Simulation summary

Calculations on a Cu vacancy defect neighboring the H interstitial (v_{Cu}–H_{i}) in cuprite (cuprous oxide) (charge 0, atom: O with 3 Cu at 1.85 Å, 1.3 Å from the defect) with r²SCAN yield a ground-state q_Bader(O) of -1.11 e and a Δq_Bader(O) relative to the pristine bulk of -0.01 e. Calculations on dissociation of adsorbed CHNH into CNH* and H* on Al-terminated θ-CuAl2(001) with harmonic transition-state theory on r²SCAN+rVV10//rev-vdW-DF2 (remark: the same calculation in rev-vdW-DF2 missed its lab check on barriers) yield a log10(kf/s⁻¹) at 200 °C of -3.5, a log10(kf/s⁻¹) at 300 °C of -0.6, a log10(kf/s⁻¹) at 400 °C of 1.4 and a log10(k_rev/s⁻¹) at 300 °C, per site at unit coverages of 8.5.